With r²SCAN, we obtain for CoRu (space group R-3m, no. 166) a N(E) within ~0.4 eV of EF of 1.098 states/eV per atom and a maximum spin magnetic moment on a single atom of 1.949 Bohr magnetons.